First-principles data

[rev-vdW-DF2] reaction Co(Me-amd)2* + H* → Co(Me-amd)* + HMe-amd* on Co(0001), HMe-amd: N,N'-dimethylacetamidine, Me-amd: N,N'-dimethylacetamidinate (remark: this method puts whole depositions too far uphill): reaction energy with each species adsorbed separately = 0.54 eV
[optB88-vdW//rev-vdW-DF2] surface step Co(CH2CHCH2)* + H* → Co* + CH3CHCH2* on the Co/Si-terminated CoSi2(110) surface (remark: this method puts whole depositions too far uphill): reaction energy with each species adsorbed separately = -0.96 eV
[HSE06-D3(BJ)//r²SCAN+rVV10] Ge(111)-2×2 with adatoms, otherwise clean, reaction I* + H* → HI(g) (recombinative desorption) at an adatom and the nearest rest atom (Ge-I and Sn-H), cell cross-section 1.66 nm² parallel to the surface (remark: not checked against measurements): reaction energy including product desorption = 1.45 eV, reaction energy with products still adsorbed = 0.98 eV, product desorption energy = 0.47 eV
[rev-vdW-DF2] conversion of adsorbed CH3C(O)2CHC(CH2)O and adsorbed oxygen into adsorbed CH3C(O)2CC(CH2)O and adsorbed OH on Mo(111) (remark: not checked against measurements): reaction energy with each species adsorbed separately = 0.53 eV
[rev-vdW-DF2] elementary step H2* → 2 H* on the Si-terminated (110) surface of Mo3Si bearing 8.9 preadsorbed Si per nm², 1.35 nm² of surface per periodic cell (remark: not checked against measurements): reaction energy with each species adsorbed separately = -0.73 eV
[optB88-vdW//rev-vdW-DF2] Al–acac bond scission in Al(acac)(CH3)2* yielding Al(CH3)2* + acac* on Al-terminated Ni2Al3(10-11), acac: acetylacetonate (remark: this method puts whole depositions too far uphill): reaction energy with each species adsorbed separately = 0.67 eV
[r²SCAN on r²SCAN+rVV10 geometries] amorphous As2Se3, reaction As-As + H2 → As-H + H-As of one molecule with one As-As bond, lowest found in a search over such bonds (remark: the same calculation in r2SCAN+rVV10 missed its lab check on reaction energies; a learned potential made the glass): overall reaction energy from the free gas molecule and guest-free glass to the product (negative if downhill) = 0.21 eV
[RPBE//r²SCAN+rVV10] bare Ti(0001), reaction SiMe3(NMe2) → SiMe3* + NMe2* (dissociative adsorption), 1.19 nm² cell (remark: not checked against measurements; its electronic state is in doubt; r2SCAN+rVV10's magnetism here may be an artefact): ΔE_rxn from the separated reactants to the product = -0.21 eV, reaction energy at the most stable site found, from separated reactants to product = -0.28 eV
[rev-vdW-DF2//r²SCAN+rVV10] otherwise H-covered Ge(001)-2×1, reaction SiH2Cl* + H* → SiH2* + HCl(g) (elimination from an adsorbed fragment; the group's Cl leaves with the other site's H) at the two atoms of one dimer (Ge-SiH2Cl and Ge-H), 2.56 nm² cell (remark: not checked against measurements; the path's product lies well above the lowest): reaction energy including product desorption = 2.29 eV, reaction energy with products still adsorbed = 2.08 eV, product desorption energy = 0.21 eV
[PBE0-D3(BJ) on r²SCAN+rVV10 geometries] silicon-rich hydrogenated amorphous silicon nitride (SiN:H) with 13% H (modelled as Si52N56H16), reaction Si-H + H2 → Si-H + H2 of one molecule with one Si-H bond, at one 1.5 Å bond picked for a low transition state, with the attacked Si bonded to 1 H, 1 N and 2 Si, and the leaving H to 1 Si (remark: the same calculation in r2SCAN+rVV10 missed its lab check on reaction energies; the glass is a bond-switching model; an exchange, so it measures only a rearrangement of the glass; the search may have missed a lower form): reaction energy (relative to the gas-phase molecule and pristine glass, by-product in the gas phase, negative if exothermic) = 0.00 eV
[r²SCAN+rVV10//rev-vdW-DF2] reaction Ir(C2H4)2(Cp)* + O* → Ir(C2H4)2* + cyclo[CH(O)CHCHCHCH]* on Ir(100) (remark: this method puts whole depositions too far uphill; a bond is so stretched that an adsorbate may be little more than its pieces): reaction energy with each species adsorbed separately = -3.70 eV
[RPBE//r²SCAN+rVV10] clean Sc2O3(111) slab with the bixbyite structure, ligand transfer O* + SF4 → O-SF3* + F*, which hands F to a top Sc atom (originally bonded to 5 O), simulation cell with a 1.67 nm² cross-section parallel to the surface (remark: not checked against measurements; the ligand ends on another atom): ΔE from the separated reactants to the product = -0.97 eV, reaction energy from the separated reactants to the product, at the best site found = -1.61 eV
[r²SCAN on r²SCAN+rVV10 geometries] BPSG oxide with atomic ratios B/Si = 3/14 and P/Si = 2/14 (simulation cell Si28B6P4O75), reaction B-O + HBr → B-Br + H-O of one molecule with one B-O bond, single site chosen for a low-energy product: bond length 1.35 Å, B under attack bound to 3 O, departing O bound to 1 B and 1 Si with a bond angle of 134° (remark: the same calculation in r2SCAN+rVV10 missed its lab check on reaction energies; the glass is a bond-switching model; the attacked bond doesn't fully break): overall reaction energy from the free gas molecule and guest-free glass to the product (negative if downhill) = 0.03 eV
[PBE0-D3(BJ) on r²SCAN+rVV10 geometries] vitreous La2Hf2O7, reaction La-O + NH3 → La-NH2 + H-O of one molecule with one La-O bond, lowest-lying among such bonds considered (remark: the same calculation in r2SCAN+rVV10 missed its lab check on reaction energies; a learned potential made the glass; the search is unsure in glasses with a metal; the energy may include a settling of the glass): overall reaction energy from the free gas molecule and guest-free glass to the product (negative if downhill) = -0.28 eV
[r²SCAN+rVV10//rev-vdW-DF2] the reaction SiH2Cl2* → SiHCl2* + H* on Co/Si-terminated CoSi(100) precovered with 8.5 Cl per nm², 1.17 nm² cell (remark: not checked against measurements; the surface itself rearranges; it may split as it lands; the energy of spin polarization is rev-vdW-DF2's; the slab's lower magnetic state isn't used): reaction energy with each species adsorbed separately = 0.79 eV
[r²SCAN+rVV10//rev-vdW-DF2] H2O2(ads) → OOH(ads) + H(ads) on Rh(111) at a CO precoverage of 9.9 nm⁻², 1.01 nm² of surface per periodic cell (remark: not checked against measurements; an adsorbed state may be short-lived; the slab's lower magnetic state isn't used): reaction energy with each species adsorbed separately = 0.32 eV
[HSE06-D3(BJ)//r²SCAN+rVV10] fluorinated (-111) facet of m-HfO2 carrying 18.3 F per square nanometre, ligand transfer F* + SnCl2 → Cl* + SnFCl, which hands Cl to a top Hf atom (originally bonded to 5 F and 3 O), simulation cell with a 1.31 nm² cross-section parallel to the surface (remark: not checked against measurements; the product has a lower form; the starting site has a lower form; the surface is metastable, as it has a lower form): ΔE (separated reactants → separated products) = 2.25 eV
[rev-vdW-DF2] the reaction chd* → cyclo[CH2CHCHCHCHCH]* + H* on Si/Ti-terminated C54-TiSi2(131) (axes a < b < c), chd: 1,3-cyclohexadiene (remark: not checked against measurements): reaction energy with each species adsorbed separately = 0.09 eV
[RPBE//r²SCAN+rVV10] clean (111) face of Y2O3 in the bixbyite structure, etch step *OH + *OH → *O + H2O(g) (H2O forming from OH and a neighbouring OH; once the site has reacted with 2 HCl), computational cell spanning 1.94 nm² in the surface plane (remark: not checked against measurements; the initial surface may have a lower form): ΔEr (final state: separated products) = 2.71 eV, ΔE_rxn to the adsorbed (pre-desorption) products = 1.90 eV
[r²SCAN on r²SCAN+rVV10 geometries] vitreous Nb2O5, reaction Nb-O + HCl → Nb-Cl + H-O of one molecule with one Nb-O bond, averaged over 2 representative bonds (remark: the same calculation in r2SCAN+rVV10 missed its lab check on reaction energies; a learned potential made the glass; the search is unsure in glasses with a metal; many such bonds gave no path; at some sites the attacked bond doesn't fully break; at some sites it includes a lasting rearrangement of the glass): overall reaction energy from the free gas molecule and guest-free glass to the product (negative if downhill) = 0.48 eV
[RPBE//rev-vdW-DF2] elementary step NH2* → NH* + H* on the Al/Cu-terminated θ-CuAl2(101) surface (remark: not checked against measurements): reaction energy with each species adsorbed separately = 0.12 eV
[HSE06-D3(BJ)//r²SCAN+rVV10 with a CCSD(T) cluster correction] hydroxylated (101) face of α-cristobalite (SiO2) bearing 4.9 Q³ silanols per nm², etch step (*O)SiF3 + HCl(g) + H2O(g) → *OH + H2O(g) + SiClF3(g) (HCl breaking the last Si-O back bond, with H2O as the proton's relay; once the site has reacted with 2 HF), computational cell spanning 1.63 nm² in the surface plane (remark: not checked against measurements): ΔE_rxn with reactants and products at infinite separation = 0.65 eV, reaction energy from separated reactants to adsorbed products = -0.20 eV, E_des (both gaseous products together) = 0.84 eV
[optB88-vdW//rev-vdW-DF2] the reaction Si3H8* → SiH3SiHSiH3* + H* on Si-terminated PtSi(011) (axes b < a < c) precovered with 3.8 CH2CHCH2 per nm², 1.58 nm² cell (remark: not checked against measurements): reaction energy with each species adsorbed separately = -0.72 eV
[r²SCAN+rVV10//rev-vdW-DF2] reaction Mo(C6H6)* → Mo* + C6H6* on Mo/Si-terminated tetragonal MoSi2(110) (remark: this method puts whole depositions too far uphill): reaction energy with each species adsorbed separately = 1.92 eV
[rev-vdW-DF2//r²SCAN+rVV10] (111) face of Cu2O with no preadsorbed species, etch step HBr(g) → Br (on 1 Cu) + H (on 1 O), with the surface's Cu-Cu formed, and Cu-Cu parted (HBr splitting its H-Br bond, starting over Cu and O), computational cell spanning 1.24 nm² in the surface plane (remark: not checked against measurements; the surface is metastable, as it has a lower form): reaction energy ΔEr (product relative to isolated reactants) = -1.85 eV
[RPBE//rev-vdW-DF2] SiF2CH3(ads) → SiFCH3(ads) + F(ads) on HfSi(210) (Si termination, b < c < a setting) (remark: not checked against measurements): reaction energy with each species adsorbed separately = -0.28 eV
[optB88-vdW//rev-vdW-DF2] the reaction Mo(NH2)Br4* + H* → Mo(NH2)Br3* + HBr* on Mo/N-terminated β-Mo2N(001) (remark: this method puts whole depositions too far uphill): reaction energy with each species adsorbed separately = 1.26 eV
[rev-vdW-DF2] the reaction Hf(CH3O)(MeCp)2* → Hf(CH3O)(MeCp)* + (MeCp)* on Hf/N-terminated HfN(100) (remark: this method puts whole depositions too far uphill): reaction energy with each species adsorbed separately = -0.50 eV
[r²SCAN+rVV10//rev-vdW-DF2] NiCl2* → NiCl* + Cl* on Ni-precovered Al/Ni-terminated NiAl(110) (22.4 Ni/nm²), 0.94 nm² of surface per periodic cell (remark: this method puts whole depositions too far uphill; the surface itself rearranges; may include the slab's own magnetism; the layer rearranges into a higher form than its reference, and a lower one may exist; an adsorbed state may be short-lived; the layer rearranges into a lower form than its reference): reaction energy with each species adsorbed separately = -0.11 eV
[r²SCAN+rVV10//rev-vdW-DF2] reaction Al(C2H5)(Cp)* → Al(Cp)* + C2H5* on Al/Ru-terminated RuAl(110) (remark: this method puts whole depositions too far uphill; an adsorbate's ring lies on the surface, and has nearly left its metal; the slab's lower magnetic state isn't used): reaction energy with each species adsorbed separately = 0.12 eV
[PBE0-D3(BJ) on r²SCAN+rVV10 geometries] vitreous AlN, reaction Al-N + CH3OH → Al-OCH3 + H-N of one molecule with one Al-N bond, at one 1.9 Å bond picked for a low transition state, with the attacked Al bonded to 4 N, and the leaving N to 5 Al at angles of 85°, 96°, 104° and 133° to the bond (remark: the same calculation in r2SCAN+rVV10 missed its lab check on reaction energies; a learned potential made the glass; other bonds change too; the search is unsure in glasses with a metal; the attacked bond doesn't fully break): overall reaction energy from the free gas molecule and guest-free glass to the product (negative if downhill) = 2.28 eV
[RPBE//r²SCAN+rVV10] Si(100)(2×1)-F, one F atop each dimer atom, etch step Cl(g) → Cl (on the site's own Si), with the surface's Si-Si parted (the first reaction of Cl• near the Si-Si dimer bond of (*Si)2(*SiF)SiF), simulation cell with a 1.18 nm² cross-section parallel to the surface (remark: not checked against measurements; the path was followed in a higher electronic state; without the halogen atom's spin-orbit coupling): ΔE from the separated reactants to the product = -1.38 eV